Mo (110), bare, reaction MoO2Br2 → MoO2Br* + Br* at a full inhibitor layer of bis(dimethylamino)dimethylsilane (bound by SiMe2(NMe2)2 → SiC6H17N2* + ½ H2; 2.0 per nm²), less one molecule per cell,, surface cell area 1.54 nm², p = 10 Pa by transition-state theory on optB88-vdW//r2SCAN+rVV10 (remark: not checked against measurements; an unconfirmed saddle; with estimated vibrations) -> Arrhenius E_a of the reaction from the adsorbed state at 400 °C 0.49 eV, log10 k_fwd (k_fwd in s⁻¹, adsorbed reactant) at 400 °C 9.6, log10(r_fwd / s⁻¹) per site at 400 °C, reverse reaction neglected 4.1
reaction Rh(EtCp)(chd)* → Rh(EtCp)* + chd* on Rh(211), chd: 1,3-cyclohexadiene by harmonic transition-state theory on RPBE//rev-vdW-DF2 (remark: DFT didn't follow the whole path) -> log10 of the forward rate constant in s⁻¹ at 200 °C 13.0, log10 of the forward rate constant in s⁻¹ at 300 °C 13.1, log10 of the forward rate constant in s⁻¹ at 400 °C 13.1, log10 of the reverse reaction rate per site in s⁻¹ at unit coverages and 300 °C -5.7, common logarithm of the reaction probability per molecule striking the surface from the gas at 300 °C -1.1